Within r2SCAN meta-GGA, Rb2Li5B7O14 in Ama2 is found to have a computed VBM–CBM gap of 4.99 eV.

B1 plutonium monotelluride was studied in HSE06 hybrid DFT, where its computed VBM–CBM gap equals 0.00 eV.